DFT results

- BiSbS3 (Cm): rev-vdW-DF2 (remark: doubtful: the cell and its end members may not have kept one structure) ΔH_mix relative to Sb2S3 (C2/m) and Bi2S3 (C2/m) 3.498 meV atom⁻¹